- gaseous InCl3(PH3), name: trichloro(phosphine)indium: ωB97M-V//ωB97X-D3(BJ) (remark: not checked against measurements; DFT may falsely share the charge between the ion's pieces) AIE (cation is a loosely bound fragment complex) 9.67 eV
- gaseous NiOF, name: fluorooxonickel: CCSD(T)//ωB97X-D3(BJ) (remark: not checked against measurements; a ground state's spin is unsure) first adiabatic ionization energy 11.94 eV
- gaseous AlMe2(thf), name: dimethyl(tetrahydrofuran)aluminium: ωB97M-V//ωB97X-D3(BJ) (remark: not checked against measurements) first adiabatic ionization energy 4.31 eV
- gaseous Hf(OMe)2(SMe), name: (methanethiolato)dimethoxohafnium: ωB97M-V//ωB97X-D3(BJ) (remark: not checked against measurements) first adiabatic ionization energy 6.03 eV
- gaseous PhCF3, name: trifluoromethylbenzene: r2SCAN-D4//ωB97X-D3(BJ) first adiabatic ionization energy 9.43 eV
- gaseous GeMe2(NCO), name: (isocyanato)dimethylgermanium: ωB97M-V//ωB97X-D3(BJ) (remark: not checked against measurements) first adiabatic ionization energy 6.79 eV
- gaseous [CuBr]2, name: copper monobromide dimer: ωB97M-V//ωB97X-D3(BJ) (remark: not checked against measurements) first adiabatic ionization energy 8.91 eV, EA_v 0.50 eV, AEA (anion rearranges) 1.44 eV, E(neutral) − E(anion) at the rearranged anion geometry 2.27 eV
- gaseous CFClBr, name: bromochlorofluoromethyl radical: PBE0-D3(BJ)//ωB97X-D3(BJ) first adiabatic ionization energy 8.12 eV
- gaseous GaCl3(PH3), name: trichloro(phosphine)gallium: B2GP-PLYP-D3(BJ)//ωB97X-D3(BJ) (remark: not checked against measurements; DFT may falsely share the charge between the ion's pieces) AIE (cation is a loosely bound fragment complex) 9.79 eV
- gaseous FeBr2(CO)2, name: dibromodicarbonyliron: ωB97M-V//ωB97X-D3(BJ) (remark: not checked against measurements; a ground state's spin is unsure) first adiabatic ionization energy 9.00 eV
- gaseous Ni(CO)3(CNMe), name: tricarbonyl(methyl isocyanide)nickel: ωB97M-V//ωB97X-D3(BJ) (remark: not checked against measurements; far from the other functionals; the double hybrid and the other functionals disagree) first adiabatic ionization energy 6.82 eV
- gaseous FeOF, name: fluorooxoiron: r2SCAN-D4//ωB97X-D3(BJ) (remark: not checked against measurements; the double hybrid and the other functionals disagree; a ground state's spin is unsure) first adiabatic ionization energy 10.33 eV
- gaseous CF2C(O)OH: ωB97M-V//ωB97X-D3(BJ) (remark: not checked against measurements) first adiabatic ionization energy 8.87 eV
- gaseous SF4CF3: ωB97M-V//ωB97X-D3(BJ) (remark: not checked against measurements) AIE (cation is a loosely bound fragment complex) 6.55 eV
- gaseous TiEtCl, name: chloro(ethyl)titanium: ωB97M-V//ωB97X-D3(BJ) (remark: not checked against measurements) first adiabatic ionization energy 6.80 eV, EA_v 0.60 eV
- gaseous NI2, name: nitrogen diiodide: B2GP-PLYP-D3(BJ)//ωB97X-D3(BJ) (remark: not checked against measurements; a ground state's spin is unsure) first adiabatic ionization energy 8.87 eV
- gaseous SbCl2(NHMe), name: dichloro(methylamido)antimony: PBE0-D3(BJ)//ωB97X-D3(BJ) (remark: not checked against measurements; the ion is at best metastable) first adiabatic ionization energy 8.52 eV
- gaseous SiI4, name: silicon tetraiodide: CCSD(T)//ωB97X-D3(BJ) (remark: not checked against measurements) AIE (cation rearranges) 9.15 eV, EA_v 0.81 eV, electron affinity (adiabatic) 1.74 eV, negative-ion vertical detachment energy 2.56 eV
- gaseous SiH2CH2: ωB97M-V//ωB97X-D3(BJ) (remark: not checked against measurements) first adiabatic ionization energy 8.61 eV
- gaseous CF4, name: carbon tetrafluoride: ωB97M-V//ωB97X-D3(BJ) (remark: not checked against measurements) AIE (cation is a loosely bound fragment complex) 14.34 eV
- gaseous SeH(OiPr), name: hydrido(isopropoxo)selenium: r2SCAN-D4//ωB97X-D3(BJ) (remark: not checked against measurements; the ion is at best metastable) first adiabatic ionization energy 8.19 eV
- gaseous Ni(CO)4, name: tetracarbonylnickel: B2GP-PLYP-D3(BJ)//ωB97X-D3(BJ) (remark: this method's mean absolute error is over its lab check's limit; the double hybrid and the other functionals disagree) first adiabatic ionization energy 10.26 eV
- gaseous Fe(SiH3)(CO)2, name: dicarbonyl(silyl)iron: ωB97M-V//ωB97X-D3(BJ) (remark: not checked against measurements; a ground state's spin is unsure; spin-contaminated) first adiabatic ionization energy 7.06 eV
- gaseous tBuF, name: tert-butyl fluoride: r2SCAN-D4//ωB97X-D3(BJ) first adiabatic ionization energy 10.06 eV